Simulation summary

We ran SOGGA11 on TaCoGe [P63mc] (remark: doubtful: the average over energy may be far from the value at the Fermi level itself, and can even change the other way) and found that its electronic density of states near the Fermi level (within about 0.2 eV) is 0.244 states/eV per atom. When SrHg2Ga2 [I4/mmm] is calculated with MS-PBEl, the electronic density of states near the Fermi level (within about 0.2 eV) is 0.366 states/eV per atom. When MgZr2Au3 [P4/mmm] is calculated with DFT (r2SCAN), the electronic density of states near the Fermi level (within about 0.2 eV) is 0.685 states/eV per atom, the direction-averaged ω_p is 6.102 eV, the Drude ħω_p (ab-plane component) is 6.784 eV, the direction-averaged ρλ is 8.587 10⁻¹⁶ Ω m², the ρλ perpendicular to the c-axis is 6.791 10⁻¹⁶ Ω m² and the product of resistivity and electron mean free path along the c direction is 18.23 10⁻¹⁶ Ω m². We ran hybrid DFT (HSE06) on NbW2 [C2/m] and found that its electronic density of states near the Fermi level (within about 0.2 eV) is 0.417 states/eV per atom. When Mo2CrMn3 [R-3m] (-0.5% biaxial strain in the (0001) plane) is calculated with r²SCAN+rVV10, the electronic density of states near the Fermi level (within about 0.2 eV) is 1.361 states/eV per atom, the strain energy is 0.779 meV per atom and the mean in-plane normal stress in the tension-positive convention is -2.364 GPa. When LaPtAsF [P4/nmm] is calculated with optB88-vdW, the electronic density of states near the Fermi level (within about 0.2 eV) is 0.826 states/eV per atom. When Mg4IrRhGe2 [P-6m2] is calculated with DFT (PBEsol), the electronic density of states near the Fermi level (within about 0.2 eV) is 0.303 states/eV per atom, the shear modulus (VRH average) is 58.26 GPa, the Young's modulus (Voigt–Reuss–Hill average) is 147.1 GPa, the C11 is 219.9 GPa, the C12 is 114.4 GPa and the C13 is 44.36 GPa. When Ta3MoCo2 [Fmm2] is calculated with hybrid DFT (HSE06), the electronic density of states near the Fermi level (within about 0.2 eV) is 0.582 states/eV per atom. When TiTa2W3 [Cmm2] is calculated with hybrid DFT (HSE06), the electronic density of states near the Fermi level (within about 0.2 eV) is 0.750 states/eV per atom. We ran rev-vdW-DF2 on BaCaMo2N2 [P-4m2] and found that its electronic density of states near the Fermi level (within about 0.2 eV) is 0.366 states/eV per atom. When Mg5PdSn [P4/mmm] is calculated with hybrid DFT (HSE06), the electronic density of states near the Fermi level (within about 0.2 eV) is 0.253 states/eV per atom. We ran BLYP on MoP2 [Fd-3m] and found that its electronic density of states near the Fermi level (within about 0.2 eV) is 0.771 states/eV per atom.